DFT (r2SCAN) predicts that RhPtZnAl (space group P4mm) has an imaginary dielectric function ε2 (interband only) at 0.5 eV of 74, an imaginary dielectric function ε2 (interband only) at 0.75 eV of 45, an imaginary dielectric function ε2 (interband only) at 1 eV of 24, an imaginary dielectric function ε2 (interband only) at 1.25 eV of 20, an imaginary dielectric function ε2 (interband only) at 1.5 eV of 17 and an imaginary dielectric function ε2 (interband only) at 2 eV of 15.